## La3CuSnSe7 (space group P6_3, no. 173), uniaxially strained by -3% along [11-20]
r2SCAN meta-GGA results
strain energy: 4.209 meV/atom
uniaxial normal stress (compression negative): -1.572 GPa

## MgScCoNi3 (space group R3m, no. 160)
DFT (PBEsol) results
bulk modulus: 149 GPa

## AlB2-type CrB2 (space group P6/mmm)
r2SCAN meta-GGA results
lowest ω_opt(Γ) (< 0 if imaginary): 420.6 cm⁻¹

## YGa2Si2 (space group P-3m1, no. 164)
PET-OMat-S (machine-learned potential) results
remark: without LO-TO splitting
highest optical phonon frequency at Γ: 293 cm⁻¹

## Te2AsPSe (space group C2/m, no. 12)
GW (G₀W₀@r²SCAN) results
calculated energy band gap: 0.57 eV

## NBrCl (space group P-1, no. 2)
DFT-LDA results
remark: doubtful: it includes the strain energy of another functional's geometry
heat of formation: -0.26 eV per atom

## LaPt2As2 (space group I4/mmm, no. 139)
DFT (PBEsol) results
average volume per atom: 19.7 Å³/atom

## Li2SiSSe2 (space group Cmc2_1, no. 36)
rSCAN results
orientationally averaged effective hole mass (harmonic average): 0.896 mₑ